First-principles data

When a Sr dopant on a C site (Sr(C)) in 3C-SiC (F-43m) (with the pure elements as reservoirs) is calculated with HSE06 (remark: not converged with the cell's size; not checked against measurements), the defect formation enthalpy with the Fermi energy at midgap is 10.45 eV, the equilibrium charge state for a mid-gap Fermi level is 2 e and the charge-state +2 formation energy (E_F at the VB maximum) is 8.22 eV.
When N2H4 on hydroxylated anatase TiO2(001) with 4.7 terminal OH per nm² (coverage 0.78 per nm², intact) is calculated with ωB97M-V//r2SCAN+rVV10 (remark: not checked against measurements; the real surface's reconstruction is left out), the binding energy to the surface (negative if bound) is -1.09 eV.
When the reaction O-H* + SiMe3Cl + MeNH2 → O-SiMe3* + MeNH2·HCl (first ligand exchange) on α-cristobalite SiO2(101) surface with a single-silanol density of 4.9 nm⁻² (1.63 nm² cell) is calculated with r2SCAN+rVV10, the r(Si-O), bond formed, in the product geometry is 1.67 Å.
We ran RPBE//rev-vdW-DF2 on the decomposition of surface-bound NH2N to surface-bound NHN and hydrogen adatom on Mo(110) and found that its transition-state energy relative to the adsorbed reactant is 1.07 eV.
We ran transition-state theory on rev-vdW-DF2//r2SCAN+rVV10 (no better than guessing on published processes) on the initial uptake of tetrakis(dimethylamido)hafnium after the inhibitor 1,3-dimethylimidazol-2-ylidene (100 Pa; a layer with a one-molecule gap in each cell wherever it stays) on bare W(110) versus amorphous Si3N4 with 4.3 NH2 and 4.3 NH per nm² (precursor at 10 Pa) (remark: this method missed its lab check on sticking probabilities; first steps on ideal surfaces, not a film's selectivity; one patch of a glass that a learned potential made; the slab has a lower form; this approach missed its lab check on selectivity; uptake on W(110) is rough) and found that its log10[uptake rate on W(110) / uptake rate on Si3N4] at 150 °C is -4.5, its log10[uptake rate on W(110) / uptake rate on Si3N4] at 250 °C is -3.7 and its log10[uptake rate on W(110) / uptake rate on Si3N4] at 350 °C is -3.1.
We ran PBEsol (partly with r2SCAN force constants) + T-matrix and Boltzmann transport on a Pt dopant on a Zn site (Pt(Zn)) in zinc indium gallium oxide ZnInGaO4 (R3m) (ordered model, charge +2, 2 unpaired electrons, no free-carrier scattering, 1e20 defects/cm³, averaged over directions) (remark: the same calculation in r2SCAN missed its lab check on dopants that give free carriers; the defect's scattering is probably a little low; leaves out scattering by the defect's spin or reorientation; the real, disordered material conducts heat much less well; probably a little high, from the phonon mesh) and found that its drop in κ_lat at T = 300 K is 39 % and its increase in inverse thermal conductivity at 300 K is 27 m K/kW.
We ran HSE06 on r2SCAN+rVV10 geometries on polar o-ZrO2 with 6.25% of the cations replaced by Ce ((111) film at +3% biaxial strain, one quasi-random Zr30Ce2O64 cell, lowest unconstrained path found for polarization reversal in 32 formula units) (remark: not checked against measurements; its saddle is one of uniform reversal) and found that its ΔE_sw (switching barrier) is 0.1 meV per formula unit.
We ran r²SCAN on indium grain-boundary diffusion along the CSL Σ5 (310)[001] symmetric tilt boundary in face-centred cubic copper (remark: this method missed its lab check) and found that its E(substitutional In) − E(most stable In state there) is 0.00 eV, its energy difference between the substitutional In–vacancy pair on Cu sites and the most stable state of In there is 0.41 eV and its relative energy of the In interstitial or interstitialcy, referenced to the most stable In state there is 0.26 eV.
When the elementary step Al(CH3CH(CH2)CH3)3* + ScBr3* → Al(CH3CH(CH2)CH3)3Br* + ScBr2* on Al3Sc(111) with mixed Al/Sc termination is calculated with optB88-vdW//rev-vdW-DF2 (remark: this method puts whole depositions too far uphill), the ΔE_rxn (species adsorbed separately) is 0.98 eV.
We ran r²SCAN on the MnP-type NiSi (110) twin boundary with Ru in place of Ni (2.94 solute atoms per nm²) and found that its smallest distance between an ruthenium atom and any silicon atom is 2.34 Å, its smallest distance between an ruthenium atom and any nickel atom is 2.65 Å, its Bader partial charge on the Ru solute is -0.97 e and its normal expansion relative to the clean grain boundary is 0.07 Å.
When atomic O adsorbed on Ge(100)-(2×1), with one SH and one H on each dimer, and every SH on the same side of the row (coverage 0.78 per nm²) is calculated with r2SCAN+rVV10 (remark: not checked against measurements; a bond of the surface opens), the binding energy to the surface (negative if bound) is -5.42 eV and the ΔE_ads relative to ½ O2(g) is -2.59 eV.
When C on O's site in wurtzite ZnO (P63mc) (neutral, 2 unpaired electrons, 1e20 defects/cm³, 300 K, relaxation-time approximation) is calculated with HSE06 (partly with r2SCAN force constants) + T-matrix and Boltzmann transport (remark: the same calculation in r2SCAN missed its lab check; leaves out scattering by the defect's spin or reorientation; the change in the bonds probably reaches beyond the atoms calculated; from a small supercell, whose images affect the defect strongly), the cut-off frequency below which phonon modes account for 50% of the lattice heat conduction is 2.5 THz and the Λ_ph at 50% cumulative κ_ph is 58 nm.
We ran PBE0-D3(BJ)//ωB97X-D3(BJ) on gaseous SbOBr (name: bromooxoantimony) (remark: not checked against measurements) and found that its vertical ionization energy is 9.93 eV, its adiabatic ionization energy (AIE) is 9.64 eV, its vertical electron affinity is 1.81 eV, its AEA is 2.05 eV and its E(neutral) − E(anion) at the anion's equilibrium geometry is 2.17 eV.
When a Si atom (bonded to N and 3 C) of intact adsorbed trimethyl(pyrrolidino)silane on Ru(0001) with a quarter monolayer of atomic oxygen adsorbed at hcp hollows in a (2×2) arrangement (coverage 0.99 per nm²) is calculated with r2SCAN ΔSCF on r2SCAN+rVV10 geometries (remark: not checked against measurements), the initial-state part of the Si 2p3/2 shift (relative to Si bonded to N and 3 C in gaseous SiMe3(NC4H8), after adding the adsorbate-free surface's work function) is 1.59 eV.
We ran r2SCAN ΔSCF on r2SCAN+rVV10 geometries on a C atom (in C2H3O2; bonded to 3 H and C) of reacted acetic acid (split into C2H3O2 (on Al) and H (on O)) on clean (0001)-oriented α-Al2O3 surface (coverage 0.73 per nm²) (remark: other products may be lower) and found that its C 1s core ionization energy (relative to the vacuum level of the surface with no adsorbate, calibrated using one experimental peak) is 290.67 eV.
When the CH2NCH2 adsorbate on the Hf/N-terminated HfN(100) facet is calculated with optB88-vdW//rev-vdW-DF2 (remark: the same calculation in rev-vdW-DF2 missed its lab check; the program warned about an electronic state), the formation energy referenced to gas-phase CH4, NH3 and H2 is 1.62 eV.